When tetrakis(dimethylamido)zirconium adsorbed on methylated amorphous SiO2 (a model of SiOCH), with 2.8 Si-CH3 and 1.4 OH per nm² (1.45 nm² cell) is calculated with ωB97M-V//r2SCAN+rVV10 (remark: not checked against measurements; one patch of a glass that a learned potential made; the slab may have a lower form), the molecular E_ads, negative for exothermic adsorption is -1.40 eV.

We ran rev-vdW-DF2//r2SCAN+rVV10 on H2 adsorbed on a full inhibitor layer of acetic acid (bound by AcOH → C2H3O2* + ½ H2; 6.7 per nm²) on pristine Cu(111) (slab cell with a surface area of 1.48 nm²) (remark: r2SCAN+rVV10 missed its lab check on layers' densities and losses) and found that its molecular E_ads, negative for exothermic adsorption is -0.01 eV.

We ran optB88-vdW//r2SCAN+rVV10 on MoOF4 adsorbed on a full inhibitor layer of butanethiol (bound by BuSH → C4H9S* + ½ H2; 5.9 per nm²), less one molecule per cell, on pristine Mo(110) (slab cell with a surface area of 1.54 nm²) (remark: not checked against measurements; it binds more strongly between the inhibitors; the adsorbed precursor is ionized, so this holds only at about one per cell) and found that its molecular E_ads, negative for exothermic adsorption is -1.43 eV.

We ran r2SCAN+rVV10 on (tert-butyl)(dimethylamino)dimethylsilane adsorbed on a-Si3N4 slab terminated by NH2 (4.3 nm⁻²) and NH (4.3 nm⁻²) (slab cell with a surface area of 1.16 nm²) (remark: not checked against measurements; one patch of a glass that a learned potential made; the slab has a lower form) and found that its molecular E_ads, negative for exothermic adsorption is -0.72 eV.

When tricarbonyl(cycloheptatriene)molybdenum adsorbed on a full inhibitor layer of bis(dimethylamino)dimethylsilane (bound by SiMe2(NMe2)2 → SiC4H12N* + C2H6N*; 1.3 per nm²), less one molecule per cell, on bare W(110) (1.48 nm² cell) is calculated with r2SCAN+rVV10 (remark: not checked against measurements; the adsorbed molecule has taken so much charge that it has all but reacted), the molecular E_ads, negative for exothermic adsorption is -5.35 eV.

When MoOF4 adsorbed on amorphous Al2O3 with 7.2 OH per nm² (1.11 nm² cell) is calculated with r2SCAN+rVV10 (remark: not checked against measurements; one patch of a glass that a learned potential made; the reference surface relaxed to a lower form; the slab has a lower form), the molecular E_ads, negative for exothermic adsorption is -2.09 eV.

When bis(ethylcyclopentadienyl)ruthenium adsorbed on a full inhibitor layer of butylamine (bound by BuNH2 → C4H10N* + ½ H2; 5.6 per nm²), less one molecule per cell, on pristine (100) surface of TiN (slab cell with a surface area of 1.78 nm²) is calculated with optB88-vdW//r2SCAN+rVV10 (remark: not checked against measurements), the molecular E_ads, negative for exothermic adsorption is -1.14 eV.

We ran optB88-vdW//r2SCAN+rVV10 on tetrakis(ethylmethylamido)hafnium adsorbed on a full inhibitor layer of bis(dimethylamino)dimethylsilane (bound by SiMe2(NMe2)2 → SiC6H17N2* + ½ H2; 1.9 per nm²) on bare Ru(0001) (1.57 nm² cell) (remark: not checked against measurements) and found that its molecular E_ads, negative for exothermic adsorption is -1.06 eV.

We ran rev-vdW-DF2//r2SCAN+rVV10 on tetrakis(dimethylamido)hafnium adsorbed on a full inhibitor layer of pivalic acid (bound by tBuCOOH + OH* → C5H9O2* + H2O; 3.3 per nm²) on amorphous HfO2 with 6.7 OH per nm² (1.19 nm² cell) (remark: not checked against measurements; one patch of a glass that a learned potential made) and found that its molecular E_ads, negative for exothermic adsorption is -0.55 eV.

When H2O adsorbed on a full inhibitor layer of bis(dimethylamino)dimethylsilane (bound by SiMe2(NMe2)2 + H* → SiC4H12N* + C2H7N; 2.0 per nm²) on non-crystalline TiO2 with 4.1 surface OH groups per square nanometer (slab cell with a surface area of 1.46 nm²) is calculated with rev-vdW-DF2//r2SCAN+rVV10 (remark: r2SCAN+rVV10 missed its lab check on layers' densities and losses; one patch of a glass that a learned potential made), the molecular E_ads, negative for exothermic adsorption is -0.62 eV.

When H2 adsorbed on hydroxylated monoclinic ZrO2(-111), with 4.5 bridging OH per nm², carrying the product of O-H* + RuCp2 → O-Ru(C5H5)* + CpH (slab cell with a surface area of 1.33 nm²) is calculated with r2SCAN+rVV10 (remark: not checked against measurements; the precursor's own reaction is doubtful), the molecular E_ads, negative for exothermic adsorption is -0.08 eV.

We ran optB88-vdW//r2SCAN+rVV10 on HfCl4 adsorbed on pristine (110) surface of NiAl (slab cell with a surface area of 0.92 nm²) (remark: not checked against measurements) and found that its molecular E_ads, negative for exothermic adsorption is -1.43 eV.

We ran ωB97M-V//r2SCAN+rVV10 on SiCl4 adsorbed on H-terminated Si(110) (one H per top-layer Si atom) (slab cell with a surface area of 1.25 nm²) (remark: not checked against measurements) and found that its molecular E_ads, negative for exothermic adsorption is -0.37 eV.

We ran r2SCAN+rVV10 on tricarbonyl(trimethylenemethane)ruthenium adsorbed on amorphous InGaZnO4 with 6.9 OH per nm² (1.16 nm² cell) (remark: not checked against measurements; one patch of a glass that a learned potential made; the slab has a lower form) and found that its molecular E_ads, negative for exothermic adsorption is -0.82 eV.

When tricarbonyl(trimethylenemethane)ruthenium adsorbed on a full inhibitor layer of ethanol (bound by EtOH → C2H5O* + ½ H2; 5.4 per nm²), less one molecule per cell, on pristine Co(0001) (slab cell with a surface area of 1.47 nm²) is calculated with r2SCAN+rVV10 (remark: not checked against measurements; the reference layer relaxed to a lower form), the molecular E_ads, negative for exothermic adsorption is -0.52 eV.

When tricarbonyl(trimethylenemethane)ruthenium adsorbed on a full inhibitor layer of bis(dimethylamino)dimethylsilane (bound by SiMe2(NMe2)2 → SiC4H12N* + C2H6N*; 1.3 per nm²) on bare TiSi2(001) in the C54 phase (slab cell with a surface area of 1.57 nm²) is calculated with optB88-vdW//r2SCAN+rVV10 (remark: not checked against measurements; includes a rearrangement of the surface; the slab has a lower form), the molecular E_ads, negative for exothermic adsorption is -1.12 eV.